First-principles data

monoclinic Ni4Li3SbO8 (#12)
functional: r2SCAN+rVV10
electron density-of-states effective mass: 2.56 m0
hole DOS mass: 1.45 m0
smallest splitting between the lowest and next conduction bands near the conduction band minimum: 0.62 eV
effective electron mass m_n* in the direction of lowest mass: 1.69 m0
m*_e along the heaviest axis: 2.21 m0
energy separation between the CBM and the opposite-spin conduction band edge: 0.02 eV

orthorhombic Sc2TeS2 (#71)
functional: r2SCAN+rVV10, without spin-orbit coupling, at 300 K
electron density-of-states effective mass: 1.10 m0
hole DOS mass: 0.39 m0

CuHg2AlS4 (I-4)
functional: r2SCAN meta-GGA
electron density-of-states effective mass: 0.12 m0
hole DOS mass: 2.27 m0
smallest splitting between the lowest and next conduction bands near the conduction band minimum: 1.67 eV
effective electron mass m_n* in the direction of lowest mass: 0.12 m0
m*_e along the heaviest axis: 0.15 m0
energy separation between the CBM and the opposite-spin conduction band edge: 0.00 eV

wurtz-stannite CdCu2SiS4
functional: r2SCAN+rVV10
electron density-of-states effective mass: 0.24 m0
hole DOS mass: 1.34 m0
smallest splitting between the lowest and next conduction bands near the conduction band minimum: 0.62 eV
effective electron mass m_n* in the direction of lowest mass: 0.21 m0
m*_e along the heaviest axis: 0.31 m0
energy separation between the CBM and the opposite-spin conduction band edge: 0.00 eV

Li10SiP2S12 (P42mc)
functional: a calculation of effective masses (r2SCAN on HSE06's structure, without spin-orbit coupling)
electron density-of-states effective mass: 0.57 m0
hole DOS mass: 6.43 m0
direction-averaged hole mass: 5.66 m0
smallest splitting between the lowest and next conduction bands near the conduction band minimum: 0.40 eV
effective electron mass m_n* in the direction of lowest mass: 0.59 m0
m*_e along the heaviest axis: 0.59 m0

keutschite (Cu2AgAsS4)
functional: r2SCAN meta-GGA
electron density-of-states effective mass: 0.15 m0
hole DOS mass: 0.71 m0
smallest splitting between the lowest and next conduction bands near the conduction band minimum: 1.46 eV
effective electron mass m_n* in the direction of lowest mass: 0.14 m0
m*_e along the heaviest axis: 0.20 m0
energy separation between the CBM and the opposite-spin conduction band edge: 0.00 eV

alpha-Ga4GeO8
functional: r2SCAN meta-GGA
electron density-of-states effective mass: 0.29 m0
hole DOS mass: 6.97 m0
smallest splitting between the lowest and next conduction bands near the conduction band minimum: 2.70 eV
effective electron mass m_n* in the direction of lowest mass: 0.27 m0
m*_e along the heaviest axis: 0.32 m0
energy separation between the CBM and the opposite-spin conduction band edge: 0.00 eV

orthorhombic SnSr2S4 (#40)
functional: r2SCAN meta-GGA
electron density-of-states effective mass: 0.52 m0
hole DOS mass: 5.21 m0
smallest splitting between the lowest and next conduction bands near the conduction band minimum: 0.29 eV
effective electron mass m_n* in the direction of lowest mass: 0.46 m0
m*_e along the heaviest axis: 0.65 m0
energy separation between the CBM and the opposite-spin conduction band edge: 0.00 eV